First-principles data

r²SCAN run on ScCo₆Si₆ [P6/mmm, no. 191] finished: distance between nearest silicon atoms = 2.32 angstrom, Co–Si nearest-neighbor distance = 2.33 angstrom, Sc–Si nearest-neighbor distance = 2.58 angstrom
r²SCAN run on Zr5Co19P12 [P-62m] finished: Zr 4d contribution to N(EF) in states per eV per Zr atom = 0.60, Co 3d contribution to N(EF) in states per eV per Co atom = 0.48, P 3p contribution to N(EF) in states per eV per P atom = 0.16
r2SCAN+U run on Ba₂NdMoO₆ [C2/m, no. 12] (remark: 4f levels left out; 4f moments left out) finished: dE_g/dP = -8.8 meV/GPa, calculated band gap volume deformation potential = 1.18 eV, calculated derivative of the smallest direct gap with respect to ln V = 0.66 eV, log-log slope of magnetic moment versus volume = 0.34, bulk modulus of elasticity = 135 GPa
r2SCAN shifted to the HSE06 gap run on Li₂O₂ [Immm, no. 71] finished: optical absorption edge at 1 μm⁻¹ (direct transitions only) = 4.64 eV, calculated optical absorption onset relative to Eg = 0.55 eV, optical absorption edge at 10 μm⁻¹ (direct transitions only) = 9.31 eV, α_dir(589 nm) = 0.00 per μm, theoretical maximum power conversion efficiency of a 0.5 μm thick solar cell from direct absorption = 0.0 %